Calculated properties

KMgYN2 (P-4m2), under 4 GPa
functional: MACE-MPA-0 (machine-learned potential)
atomic volume: 20 Å^3/atom